Relaxed structures from a DFT study of these cases:
- an O vacancy with added H near the interface of Hf0.5Zr0.5O2/SiO2 on Si(001)
- an O vacancy near the interface of Hf0.5Zr0.5O2/SiO2 on Si(001)

They can include metastable forms and reference structures, such as a clean host or a free molecule. Learned potentials proposed many of the starting structures, and made any amorphous part.

A periodic cell (H4Hf17O129Si122Zr16, charge +1, net moment 1 μB), relaxed in r2SCAN:
288
Lattice="10.8885 0 0 0 10.8885 0 1.0861 -0.355 38.0228" pbc="T T T"
O 2.853 2.75 0.186
O 8.317 8.123 0.197
Si 4.04 3.867 0.342
Si 9.458 9.283 0.29
Si 2.008 7.07 0.421
Si 4.101 9.408 0.436
Si 1.599 1.752 0.501
Si 7.185 7 0.522
Si 7.505 1.802 0.615
Si 9.179 3.588 0.639
Si 0.244 8.173 1.57
Si 2.839 0.068 1.654
Si 5.682 2.8 1.698
Si 8.498 0.038 1.752
Si 8.306 5.41 1.808
Si 3.041 5.49 1.758
Si 5.634 8.232 1.771
Si 0.102 2.801 1.905
Si 4.278 1.401 3.013
Si 9.783 6.819 3.015
Si 1.535 9.555 3.028
Si 1.567 4.195 3.107
Si 7.04 9.602 3.076
Si 9.791 1.321 3.232
Si 6.937 4.135 3.187
Si 4.354 6.837 3.159
Si 5.642 0.059 4.414
Si 2.937 2.772 4.403
Si 2.922 8.221 4.412
Si 8.413 8.196 4.39
Si 0.272 -0.02 4.522
Si 8.358 2.74 4.468
Si 0.22 5.531 4.466
Si 5.66 5.502 4.56
Si 1.62 1.408 5.813
Si 6.99 1.4 5.808
Si 4.263 4.118 5.822
Si 9.745 4.128 5.797
Si 1.577 6.885 5.805
Si 7.072 6.872 5.828
Si 9.745 9.531 5.814
Si 4.296 9.577 5.786
Si 8.379 0.037 7.128
Si 0.23 2.77 7.15
Si 2.925 5.514 7.149
Si 2.968 0.059 7.18
Si 5.646 2.769 7.159
Si 8.41 5.49 7.184
Si 0.22 8.203 7.184
Si 5.678 8.231 7.155
Si 4.328 1.419 8.547
Si 9.732 1.404 8.489
Si 7.011 4.126 8.51
Si 1.583 4.158 8.503
Si 4.308 6.854 8.507
Si 1.583 9.576 8.516
Si 7.046 9.59 8.515
Si 9.765 6.85 8.555
Si 11.077 0.033 9.845
Si 5.719 0.067 9.883
Si 2.971 2.832 9.854
Si 8.362 2.753 9.858
Si 5.664 5.491 9.87
Si 11.128 5.488 9.895
Si 2.969 8.233 9.868
Si 8.39 8.229 9.887
Si 1.574 1.438 11.096
Si 9.707 4.129 11.191
Si 1.612 6.871 11.227
Si 7.011 6.864 11.218
Si 4.374 9.585 11.21
Si 7.047 1.41 11.298
Si 4.338 4.15 11.284
Si 9.725 9.595 11.276
Si 3.005 0.159 12.408
Si 11.063 2.711 12.456
Si 8.376 5.516 12.556
Si 2.994 5.564 12.613
Si 5.703 8.217 12.63
Si 11.134 8.231 12.575
Si 8.352 0.024 12.708
Si 5.705 2.782 12.671
Si 1.531 4.116 13.711
Si 1.71 9.659 13.722
Si 9.743 6.88 13.919
Si 4.301 1.389 13.962
Si 9.792 1.385 13.972
Si 7.071 4.176 14.012
Si 4.312 6.93 14.064
Si 7.006 9.542 14.136
Si 0.604 0.241 15.135
Si 2.625 2.607 15.07
Si 10.949 5.269 15.08
Si 8.754 3.054 15.238
Si 3.332 8.794 15.166
Si 5.111 10.452 15.242
Si 5.931 5.784 15.331
Si 8.244 7.927 15.421
O 1.593 1.456 15.608
O 9.873 4.17 15.725
O 7.096 6.829 15.821
H 0.83 5.92 16.166
O 2.978 3.468 16.411
O 11.266 10.29 16.532
O 8.162 2.365 16.607
O 2.525 8.607 16.612
H 5.388 -0.043 16.655
O 5.266 5.254 16.723
O 8.97 8.288 16.866
Si 1.387 9.398 17.451
Si 2.522 3.545 17.952
Si 7.945 2.828 18.134
O 1.068 4.28 18.131
O 9.949 6.141 18.068
Si 9.812 7.75 18.141
O 6.464 3.472 18.25
Si 5.329 4.646 18.201
O 11.304 8.36 18.22
O 2.394 2.062 18.544
O 2.157 10.325 18.532
O 9.266 3.679 18.571
O 3.821 4.226 18.664
Si 10.498 4.75 18.692
O 7.922 1.535 19.11
O 5.84 5.7 19.315
Si 1.99 0.78 19.392
O 9.046 8.212 19.527
O 11.279 0.916 19.756
O 6.464 10.287 19.927
O 4.12 8.181 20.127
Si 7.477 0.564 20.29
O 10.683 4.961 20.291
O 9.061 10.679 20.607
O 2.831 0.742 20.765
Si 6.274 5.362 20.834
O 7.662 4.554 20.915
Si 10.359 0.839 21.041
Si 9.048 8.949 20.953
Hf 5.633 8.939 21.203
Si 3.18 7.588 21.297
O 3.029 5.966 21.353
O 1.76 8.286 21.503
O 5.169 4.422 21.59
O 6.292 6.813 21.572
O 7.222 1.274 21.697
O 9.895 2.235 21.687
Zr 9.488 4.333 21.656
O 7.684 8.825 21.801
O 10.174 8.603 21.99
Si 3.718 4.759 22.186
O 2.812 3.426 22.31
O 10.984 0.153 22.352
O 5.112 10.603 22.494
Hf 3.183 1.155 22.636
O 4.08 8.064 22.595
O 9.043 6.065 22.698
Zr 0.921 9.213 23.018
O 10.912 4.38 23.252
Zr 7.368 7.273 23.35
O 2.641 10.283 23.478
Hf 6.54 0.998 23.553
O 1.537 1.85 23.592
O 4.752 1.988 23.763
O 3.683 5.171 23.806
Hf 10.424 1.616 23.947
O 8.454 2.425 23.99
O 6.798 5.285 24.056
Zr 4.63 9.289 24.138
Hf 1.796 3.829 24.225
Zr 10.315 6.137 24.304
O 0.716 7.817 24.489
O 5.766 7.62 24.644
O 6.724 10.159 24.576
O 8.795 7.638 24.811
O 10.389 -0.105 24.919
Hf 5.103 5.818 25.208
Zr 7.664 3.836 25.266
O 1.172 5.474 25.344
O 11.067 2.841 25.427
O 4.451 0.005 25.525
O 6.64 1.652 25.58
O 9.112 5.294 25.68
O 3.292 8.543 25.676
Zr 4.569 2.207 25.904
O 2.739 3.029 25.85
O 5.593 3.971 25.955
Hf 1.898 7.162 26.214
O 3.598 5.95 26.539
Zr 6.586 -0.211 26.666
O 6.678 6.215 26.709
Hf 8.467 7.2 26.743
O 1.79 0.666 26.949
O 8.445 9.356 26.928
Hf 10.327 10.247 26.859
O 1.147 9.043 27.024
Zr 3.183 10.163 27.012
O 10.041 1.266 27.324
Hf 1.011 2.49 27.269
O 7.818 3.595 27.252
O 10.359 7.052 27.527
O 4.747 1.096 27.61
O 5.424 9.292 27.578
O 7.301 0.944 28.262
O 10.396 3.793 28.271
Zr 6.578 4.902 28.334
O 2.037 6.872 28.263
O 2.273 3.637 28.405
Hf 8.843 2.338 28.526
Zr 3.435 5.371 28.623
O 4.935 3.748 28.709
O 8.261 6.065 28.727
O 5.198 6.455 29.027
O 2.873 9.581 29.004
O 10.506 10.042 29.005
Hf 10.116 5.624 29.064
Zr 0.977 8.47 29.115
Zr 5.625 1.728 29.41
O 0.914 1.725 29.499
Hf 5.546 8.481 29.463
O 7.323 3.317 29.657
O 5.353 10.583 30.028
O 3.68 1.499 30.08
O 11.044 6.988 30.233
O 7.278 8.336 30.297
O 9.256 1.754 30.432
Hf 2.304 2.921 30.354
O 2.718 5.072 30.447
Zr 10.837 0.372 30.707
Hf 3.462 10.398 30.743
O 9.629 4.577 30.909
O 4.335 8.502 31.043
O 1.096 9.347 31.014
O 5.876 2.408 31.474
Zr 7.938 3.154 31.636
O 1.911 0.849 31.803
O 1.069 3.62 31.9
Si 7.686 8.416 31.872
O 3.561 3.412 32.125
O 9.17 7.878 32.097
Si 10.607 4.456 32.188
O 7.07 4.905 32.162
Hf 11.161 7.869 32.273
O 9.898 -0.022 32.447
O 2.391 7.209 32.394
O 7.46 9.926 32.398
Zr 2.552 5.174 32.618
Si 4.818 2.586 32.687
O 6.529 7.562 32.72
O 7.868 1.631 32.85
O 11.212 5.829 32.758
O 3.186 9.848 32.894
Si 8.42 0.144 33.105
O 4.187 1.146 33.105
O 4.732 5.961 33.063
Hf 4.047 7.961 33.101
Si 2.695 0.479 33.209
Si 6.39 5.948 33.163
O 9.738 3.584 33.266
O 5.416 3.328 34.007
O 11.148 8.718 34.039
O 1.861 0.768 34.518
O 2.423 5.206 34.563
O 7.179 5.87 34.584
O 8.23 -0.022 34.721
Si 9.954 3.419 34.936
O 3.399 7.618 34.944
O 11.494 2.9 35.243
O 9.24 7.462 35.329
O 8.78 2.446 35.411
O 3.462 2.542 35.478
Si 5.097 2.787 35.533
O 9.574 4.895 35.459
Si 10.725 8.145 35.488
O 6.176 1.546 35.643
Si 1.933 1.963 35.63
Si 8.446 6.075 35.599
Si 2.422 6.468 35.588
Si 7.783 1.188 35.713
O 11.798 6.986 35.834
O 10.794 9.242 36.704
O 5.45 3.805 36.751
O 2.852 5.907 37.043
O 1.849 1.277 37.086
O 7.802 6.055 37.083
O 8.117 0.753 37.218
H 5.827 9.622 37.242
H 10.759 3.653 37.336
O 4.108 7.913 37.979

A periodic cell (H4Hf17O129Si122Zr16), relaxed in r2SCAN:
288
Lattice="10.8885 0 0 0 10.8885 0 1.0861 -0.355 38.0228" pbc="T T T"
O 2.859 2.745 0.212
O 8.322 8.122 0.215
Si 4.046 3.863 0.344
Si 9.466 9.279 0.284
Si 2.016 7.064 0.409
Si 4.11 9.406 0.44
Si 1.603 1.746 0.503
Si 7.19 6.995 0.52
Si 7.511 1.797 0.608
Si 9.186 3.584 0.64
Si 0.253 8.167 1.564
Si 8.506 0.034 1.747
Si 2.845 0.064 1.657
Si 5.69 2.796 1.698
Si 8.311 5.404 1.809
Si 3.045 5.487 1.756
Si 5.641 8.226 1.773
Si 0.106 2.795 1.909
Si 4.287 1.396 3.013
Si 9.791 6.814 3.012
Si 1.54 9.547 3.027
Si 1.574 4.191 3.107
Si 7.048 9.598 3.074
Si 9.795 1.314 3.233
Si 6.944 4.128 3.188
Si 4.358 6.831 3.159
Si 5.65 0.053 4.414
Si 2.944 2.767 4.402
Si 2.928 8.215 4.413
Si 8.42 8.19 4.388
Si 0.278 -0.028 4.521
Si 8.364 2.733 4.47
Si 0.226 5.525 4.465
Si 5.665 5.496 4.559
Si 1.626 1.401 5.811
Si 6.996 1.393 5.809
Si 4.269 4.111 5.822
Si 9.752 4.122 5.796
Si 1.583 6.878 5.805
Si 7.079 6.866 5.826
Si 9.752 9.523 5.813
Si 4.303 9.571 5.786
Si 8.386 0.029 7.128
Si 0.237 2.762 7.149
Si 2.931 5.507 7.15
Si 2.975 0.052 7.179
Si 5.652 2.762 7.16
Si 8.416 5.483 7.183
Si 0.226 8.195 7.184
Si 5.684 8.223 7.155
Si 4.334 1.411 8.547
Si 9.739 1.395 8.489
Si 1.589 4.149 8.503
Si 7.018 4.118 8.509
Si 4.315 6.847 8.506
Si 1.591 9.569 8.515
Si 7.053 9.582 8.516
Si 9.771 6.841 8.555
Si 11.084 0.025 9.844
Si 5.725 0.059 9.883
Si 8.368 2.744 9.857
Si 2.977 2.824 9.854
Si 5.67 5.483 9.87
Si 11.132 5.478 9.896
Si 2.976 8.226 9.867
Si 8.397 8.218 9.886
Si 1.581 1.43 11.096
Si 9.712 4.118 11.191
Si 1.619 6.862 11.225
Si 7.018 6.853 11.219
Si 4.381 9.577 11.212
Si 7.053 1.401 11.298
Si 4.345 4.142 11.285
Si 9.733 9.584 11.274
Si 3.012 0.153 12.41
Si 11.067 2.7 12.456
Si 8.378 5.501 12.558
Si 3.001 5.558 12.613
Si 5.711 8.206 12.63
Si 11.141 8.22 12.573
Si 8.36 0.012 12.705
Si 5.71 2.775 12.673
Si 1.536 4.109 13.705
Si 1.719 9.648 13.718
Si 9.75 6.865 13.913
Si 4.307 1.385 13.967
Si 9.798 1.37 13.97
Si 7.073 4.165 14.021
Si 4.322 6.92 14.065
Si 7.016 9.531 14.133
Si 0.612 0.227 15.135
Si 2.627 2.608 15.075
Si 10.952 5.253 15.08
Si 8.752 3.03 15.243
Si 3.346 8.789 15.162
Si 5.124 10.446 15.239
Si 5.932 5.773 15.347
Si 8.257 7.913 15.417
O 1.597 1.448 15.588
O 9.875 4.149 15.704
O 7.104 6.82 15.811
H 0.833 5.901 16.166
O 2.954 3.48 16.409
O 11.284 10.277 16.527
O 8.161 2.333 16.601
O 2.546 8.607 16.603
H 5.403 -0.054 16.651
O 5.262 5.258 16.734
O 8.999 8.273 16.842
Si 1.408 9.39 17.455
Si 2.509 3.539 17.962
Si 7.942 2.807 18.134
O 1.063 4.281 18.149
O 9.958 6.127 18.06
Si 9.832 7.736 18.133
O 6.458 3.454 18.215
Si 5.331 4.633 18.214
O 11.33 8.331 18.191
O 2.371 2.043 18.514
O 9.259 3.673 18.525
O 2.171 10.321 18.528
O 3.821 4.204 18.66
Si 10.484 4.738 18.715
O 7.924 1.528 19.118
O 5.845 5.674 19.329
Si 1.993 0.773 19.398
O 9.066 8.22 19.494
O 11.284 0.884 19.765
O 6.463 10.298 19.947
O 4.173 8.15 20.093
Si 7.483 0.557 20.309
O 10.636 4.933 20.308
O 9.073 10.67 20.609
O 2.84 0.764 20.758
O 7.633 4.514 20.921
Si 6.259 5.346 20.863
Si 9.063 8.934 20.935
Si 10.371 0.818 21.061
Si 3.187 7.582 21.224
O 3.015 5.959 21.321
O 1.756 8.297 21.327
Hf 5.645 8.928 21.27
O 5.14 4.4 21.59
O 6.261 6.785 21.607
O 7.257 1.288 21.711
O 9.919 2.221 21.691
Zr 9.445 4.324 21.709
O 7.699 8.8 21.759
O 10.2 8.58 21.953
Si 3.691 4.765 22.18
O 2.775 3.44 22.302
O 10.993 0.13 22.374
O 5.091 -0.208 22.49
Hf 3.184 1.175 22.642
O 3.98 8.072 22.575
O 9.012 6.07 22.689
Zr 0.996 9.172 22.912
O 10.891 4.39 23.263
Zr 7.272 7.371 23.376
Hf 6.512 1.021 23.543
O 2.631 10.309 23.457
O 1.532 1.866 23.615
O 4.722 2.04 23.785
O 3.659 5.181 23.8
Hf 10.419 1.643 23.948
O 8.478 2.523 23.957
O 6.744 5.273 24.083
Zr 4.654 9.279 24.083
Hf 1.776 3.857 24.229
Zr 10.277 6.188 24.268
O 0.736 7.835 24.423
O 6.78 10.204 24.565
O 5.717 7.631 24.73
O 8.79 7.679 24.822
O 10.275 -0.029 24.968
Hf 5.08 5.82 25.218
Zr 7.659 3.864 25.261
O 1.137 5.51 25.333
O 11.059 2.859 25.444
O 4.508 0.012 25.524
O 6.642 1.714 25.555
O 9.103 5.333 25.682
O 3.27 8.555 25.68
Zr 4.556 2.233 25.907
O 2.738 3.084 25.855
O 5.586 4.006 26.093
Hf 1.879 7.189 26.194
O 3.558 5.954 26.542
Zr 6.562 -0.19 26.629
O 6.659 6.245 26.718
Hf 8.446 7.199 26.731
O 1.882 0.717 26.939
O 8.393 9.358 26.946
Hf 10.257 10.237 26.859
O 1.095 9.071 27.007
Zr 3.211 10.16 26.991
Hf 1.022 2.493 27.262
O 7.852 3.599 27.25
O 10.081 1.263 27.371
O 4.768 1.124 27.608
O 10.322 7.094 27.58
O 5.398 9.318 27.586
O 7.307 0.95 28.25
O 10.398 3.803 28.296
Zr 6.543 4.869 28.279
O 2.01 6.891 28.253
O 2.268 3.65 28.412
Hf 8.844 2.34 28.52
Zr 3.415 5.396 28.614
O 8.221 6.025 28.735
O 4.904 3.755 28.783
O 5.174 6.465 29.013
O 2.846 9.58 28.989
O 10.469 10.047 29.025
Hf 10.081 5.629 29.069
Zr 0.942 8.473 29.092
Zr 5.627 1.721 29.407
Hf 5.543 8.478 29.445
O 0.929 1.723 29.519
O 7.306 3.297 29.653
O 5.338 10.577 30.031
O 3.678 1.492 30.092
O 11.024 6.994 30.245
Hf 2.318 2.931 30.343
O 7.274 8.34 30.298
O 9.256 1.761 30.443
O 2.696 5.097 30.453
Zr 10.831 0.378 30.698
Hf 3.438 10.389 30.721
O 9.617 4.576 30.929
O 4.326 8.493 31.033
O 1.097 9.348 31.008
O 5.882 2.395 31.492
Zr 7.932 3.151 31.618
O 1.915 0.841 31.818
O 1.075 3.62 31.901
Si 7.68 8.427 31.868
O 3.572 3.426 32.121
O 9.162 7.889 32.113
Si 10.611 4.453 32.191
O 7.077 4.903 32.176
Hf 11.158 7.872 32.252
O 2.388 7.218 32.401
O 7.455 9.937 32.399
O 9.902 -0.023 32.455
Zr 2.549 5.181 32.597
Si 4.82 2.594 32.692
O 6.526 7.57 32.725
O 11.213 5.83 32.759
O 7.883 1.644 32.869
O 3.211 9.854 32.9
Si 8.425 0.15 33.101
O 4.737 5.963 33.063
Hf 4.055 7.965 33.08
Si 2.706 0.479 33.212
O 4.184 1.172 33.151
Si 6.393 5.954 33.161
O 9.757 3.581 33.282
O 5.414 3.342 34.017
O 11.157 8.712 34.038
O 1.872 0.761 34.53
O 2.425 5.204 34.558
O 7.183 5.88 34.588
O 8.233 -0.024 34.724
Si 9.964 3.418 34.939
O 3.414 7.621 34.942
O 11.5 2.896 35.267
O 9.253 7.458 35.345
O 8.794 2.445 35.434
O 3.467 2.545 35.51
Si 5.1 2.791 35.532
O 9.577 4.89 35.477
Si 10.74 8.14 35.48
Si 1.939 1.957 35.633
Si 8.452 6.073 35.596
Si 2.438 6.468 35.571
Si 7.789 1.189 35.707
O 6.183 1.553 35.653
O 11.816 6.991 35.85
O 10.799 9.239 36.705
O 5.455 3.803 36.761
O 2.869 5.905 37.034
O 1.854 1.27 37.096
O 7.805 6.055 37.086
O 8.115 0.746 37.219
H 5.84 9.623 37.249
H 10.779 3.66 37.347
O 4.117 7.912 37.987

A periodic cell (H5Hf17O129Si122Zr16, charge +3), relaxed in r2SCAN:
289
Lattice="10.8885 0 0 0 10.8885 0 1.0861 -0.355 38.0228" pbc="T T T"
O 2.836 2.756 0.164
O 8.299 8.124 0.184
Si 4.024 3.87 0.345
Si 9.436 9.286 0.308
Si 1.986 7.072 0.446
Si 4.076 9.406 0.435
Si 1.586 1.759 0.505
Si 7.168 7.004 0.531
Si 7.49 1.806 0.631
Si 9.159 3.591 0.643
Si 0.221 8.176 1.588
Si 2.819 0.069 1.656
Si 5.66 2.8 1.704
Si 8.475 0.039 1.767
Si 8.288 5.412 1.815
Si 3.024 5.488 1.771
Si 5.612 8.234 1.772
Si 0.084 2.805 1.907
Si 4.254 1.403 3.016
Si 9.759 6.821 3.025
Si 1.512 9.563 3.035
Si 1.545 4.197 3.114
Si 7.013 9.602 3.082
Si 9.772 1.326 3.237
Si 6.914 4.138 3.19
Si 4.334 6.841 3.164
Si 5.616 0.062 4.42
Si 2.913 2.772 4.41
Si 2.898 8.225 4.418
Si 8.385 8.198 4.397
Si 0.248 -0.016 4.531
Si 8.335 2.744 4.474
Si 0.196 5.533 4.474
Si 5.637 5.504 4.566
Si 1.594 1.412 5.819
Si 6.964 1.404 5.81
Si 4.237 4.12 5.824
Si 9.719 4.133 5.802
Si 1.55 6.889 5.809
Si 7.045 6.875 5.833
Si 9.717 9.534 5.816
Si 4.269 9.581 5.791
Si 8.35 0.039 7.132
Si 2.94 0.061 7.188
Si 5.619 2.772 7.164
Si 11.091 2.773 7.156
Si 2.897 5.515 7.152
Si 8.382 5.494 7.191
Si 5.649 8.233 7.161
Si 11.078 8.206 7.188
Si 9.702 1.407 8.488
Si 6.982 4.129 8.512
Si 1.554 4.161 8.508
Si 4.277 6.856 8.506
Si 1.55 9.58 8.519
Si 7.013 9.595 8.518
Si 4.298 1.424 8.551
Si 9.733 6.856 8.56
Si 11.044 0.039 9.85
Si 5.685 0.071 9.888
Si 2.939 2.833 9.863
Si 8.333 2.754 9.858
Si 5.629 5.492 9.872
Si 11.097 5.493 9.898
Si 2.935 8.232 9.866
Si 8.357 8.236 9.892
Si 1.54 1.44 11.105
Si 9.68 4.127 11.187
Si 1.58 6.875 11.229
Si 6.971 6.87 11.214
Si 4.332 9.587 11.206
Si 7.015 1.416 11.297
Si 4.306 4.152 11.29
Si 9.689 9.606 11.28
Si 2.963 0.153 12.418
Si 11.033 2.718 12.469
Si 8.338 5.512 12.539
Si 2.957 5.565 12.618
Si 5.655 8.222 12.624
Si 11.101 8.24 12.57
Si 8.317 0.038 12.714
Si 5.671 2.78 12.676
Si 1.503 4.12 13.731
Si 1.663 9.663 13.743
Si 9.706 6.877 13.887
Si 4.267 1.381 13.963
Si 9.755 1.4 13.987
Si 7.038 4.185 14.006
Si 4.265 6.94 14.063
Si 6.951 9.556 14.119
Si 2.6 2.596 15.077
Si 10.917 5.292 15.076
Si 0.563 0.257 15.154
Si 8.732 3.091 15.24
Si 3.273 8.788 15.191
Si 5.898 5.8 15.309
Si 5.062 10.445 15.257
Si 8.194 7.932 15.355
O 1.561 1.461 15.643
O 9.845 4.203 15.762
O 7.064 6.838 15.821
H 0.79 5.966 16.157
O 2.999 3.426 16.435
O 8.143 2.426 16.633
O 2.446 8.586 16.643
O 11.221 10.317 16.569
H 5.354 -0.044 16.668
O 5.233 5.272 16.712
O 8.953 8.312 16.791
Si 1.33 9.41 17.471
Si 2.52 3.549 17.955
Si 7.922 2.885 18.145
O 1.055 4.282 18.102
O 9.915 6.163 18.055
Si 9.738 7.77 18.077
Si 5.298 4.693 18.19
O 6.456 3.546 18.305
O 11.205 8.426 18.3
O 2.383 2.092 18.625
O 2.138 10.32 18.557
O 9.258 3.696 18.659
O 3.799 4.262 18.681
Si 10.499 4.777 18.653
O 7.854 1.573 19.109
O 5.807 5.775 19.298
Si 1.998 0.773 19.414
O 8.853 8.206 19.433
O 11.291 0.887 19.814
O 6.455 10.258 19.923
O 3.979 8.236 20.216
Si 7.417 0.596 20.268
O 10.74 5.036 20.256
O 9.001 10.69 20.54
O 2.86 0.707 20.79
Si 6.286 5.428 20.793
Si 8.912 8.983 20.819
O 7.706 4.682 20.928
Si 10.304 0.833 21.036
Hf 5.574 8.933 21.143
H 11.005 8.117 21.178
O 3.025 5.964 21.427
Si 3.13 7.586 21.439
O 6.307 6.898 21.527
Zr 9.555 4.35 21.584
O 5.216 4.48 21.584
O 10.249 8.552 21.64
O 7.176 1.257 21.696
O 9.881 2.242 21.683
O 1.69 8.214 21.757
O 7.725 8.856 21.9
Si 3.768 4.752 22.21
O 2.899 3.386 22.33
O 10.797 0.08 22.373
O 5.156 10.486 22.524
Hf 3.231 1.158 22.636
O 9.21 6.101 22.665
O 4.129 8.068 22.659
O 10.943 4.318 23.247
Zr 7.498 7.106 23.318
Zr 0.885 9.345 23.266
O 1.532 1.801 23.507
O 2.615 10.241 23.479
Hf 6.579 0.951 23.585
O 4.842 1.951 23.72
O 3.737 5.144 23.828
Hf 10.434 1.598 23.956
O 8.447 2.277 24.037
O 6.905 5.253 24.012
Hf 1.845 3.771 24.227
Zr 4.619 9.28 24.249
Zr 10.395 6.054 24.357
O 5.845 7.594 24.509
O 0.714 7.813 24.569
O 6.64 10.106 24.654
O 8.844 7.588 24.784
O 10.597 -0.205 24.872
Hf 5.167 5.807 25.211
Zr 7.676 3.759 25.296
O 1.261 5.431 25.328
O 4.222 0.079 25.442
O 11.106 2.805 25.413
O 6.663 1.555 25.65
O 9.139 5.224 25.657
O 3.352 8.528 25.742
O 2.752 2.929 25.839
O 5.625 3.916 25.782
Zr 4.612 2.144 25.934
Hf 1.94 7.121 26.273
O 3.668 5.94 26.537
O 6.734 6.171 26.694
Hf 8.551 7.164 26.734
Zr 6.847 10.582 26.74
O 8.586 9.348 26.915
Hf 10.533 10.305 26.904
O 1.625 0.579 26.994
O 1.257 8.998 27.085
Zr 3.201 10.213 27.054
O 9.986 1.283 27.272
Hf 1.019 2.498 27.303
O 7.808 3.602 27.272
O 10.467 6.931 27.398
O 5.552 9.309 27.55
O 4.628 1.065 27.643
O 10.427 3.787 28.246
O 7.309 0.962 28.307
O 2.099 6.839 28.299
O 2.312 3.62 28.399
Zr 6.655 4.956 28.425
Hf 8.867 2.353 28.565
O 5.008 3.75 28.609
Zr 3.498 5.335 28.639
O 8.361 6.13 28.7
O 5.252 6.46 29.043
O 2.977 9.583 29.045
O 10.596 10.036 29.006
Hf 10.203 5.626 29.06
Zr 1.09 8.482 29.182
Zr 5.624 1.743 29.414
O 0.914 1.737 29.478
Hf 5.564 8.506 29.485
O 7.368 3.359 29.678
O 5.402 10.605 30.034
O 3.697 1.516 30.099
O 11.091 7.002 30.217
O 7.288 8.327 30.301
O 9.287 1.759 30.444
Hf 2.302 2.917 30.383
O 2.775 5.037 30.444
Zr 10.871 0.375 30.747
Hf 3.534 10.423 30.805
O 9.662 4.594 30.883
O 1.13 9.359 31.049
O 4.387 8.528 31.081
O 5.875 2.433 31.449
Zr 7.956 3.165 31.674
O 1.909 0.866 31.804
O 1.071 3.632 31.902
Si 7.703 8.402 31.884
O 3.551 3.396 32.149
O 7.068 4.913 32.148
O 9.194 7.87 32.075
Si 10.611 4.471 32.189
Hf 11.176 7.875 32.317
O 9.899 -0.021 32.447
O 2.411 7.206 32.391
O 7.474 9.913 32.396
Si 4.825 2.575 32.684
Zr 2.569 5.172 32.655
O 6.548 7.551 32.727
O 7.852 1.613 32.829
O 11.222 5.838 32.763
O 3.164 9.841 32.91
O 4.199 1.108 33.035
Si 8.418 0.135 33.116
O 4.735 5.961 33.074
Hf 4.05 7.959 33.147
Si 2.689 0.48 33.222
O 9.722 3.597 33.247
Si 6.395 5.943 33.175
O 5.428 3.305 33.998
O 11.135 8.733 34.056
O 1.852 0.775 34.517
O 2.42 5.208 34.578
O 7.179 5.85 34.587
O 8.229 -0.023 34.724
Si 9.947 3.424 34.94
O 3.383 7.611 34.961
O 11.491 2.91 35.215
O 9.224 7.466 35.316
O 8.766 2.446 35.381
O 3.462 2.535 35.441
O 9.574 4.902 35.444
Si 5.097 2.781 35.539
Si 10.703 8.152 35.511
O 6.171 1.535 35.637
Si 1.927 1.975 35.633
Si 8.44 6.075 35.611
Si 2.401 6.466 35.62
Si 7.778 1.188 35.723
O 11.775 6.983 35.82
O 5.442 3.806 36.745
O 10.783 9.247 36.716
O 1.837 1.292 37.081
O 2.819 5.901 37.065
O 7.794 6.05 37.086
O 8.121 0.761 37.219
H 5.797 9.615 37.233
H 10.722 3.639 37.326
O 4.08 7.909 37.977
